DFT results

tetragonal ordered Ti2Ge0.5Si0.5 (P4/mcc, no. 124) by r2SCAN → CIE 1976 lightness 77, a* value 3, b* value 2, chroma in the CIE L*a*b* colour space 3
orthorhombic Zr3NiIr2Zn2Ga (Amm2, no. 38) by r2SCAN → Zn quadrupolar coupling magnitude 5.26 MHz, highest NQR transition frequency for Zn 1.57 MHz, zz component of the Ga electric-field-gradient tensor in its principal axis system 1.99 ×10²¹ V/m², η of the EFG at Ga 0.48, Ga quadrupolar coupling magnitude 8.25 MHz, highest NQR transition frequency for Ga 4.28 MHz
monoclinic PtAu2Zn8 (C2/m, no. 12) by r2SCAN → DOS at E_F with SOC 0.25 per eV per atom
orthorhombic MgRh6In5 (Cmmm, no. 65) by r2SCAN → CIE 1976 lightness 77, a* value -1, b* value 5, chroma in the CIE L*a*b* colour space 5